With LDA, we obtain for Cu3S2Se (space group P-6m2) a volume of 17.1 Å³ per atom.